DFT results

KPbCeCl6 (P-31c) / r²SCAN+U / site moments (Ce): 0.99 μB